Formula & System & Method & Remark & Mean energy of the S s level in the conduction band (above the valence band edge) [eV] & Bottom of the S s level in the conduction band (above the valence band edge) [eV] & Top of the S s level in the conduction band (above the valence band edge) [eV] & Filling of the S s level in the conduction band [%] & Share on S of the S s level in the conduction band [%] \\
\hline
4H-SiC (P63mc) with S on 2.78% of the Si sites (1.3×10²¹ cm⁻³) & periodic array of neutral dopants, site beside 4 C (hexagonal), at the undoped r2SCAN lattice, site symmetry m, no spin-orbit coupling & r2SCAN meta-GGA & not checked against measurements; another form is close in energy, and other methods may prefer it & 2.66 & 2.22 & 2.93 & 0.0 & 29 \\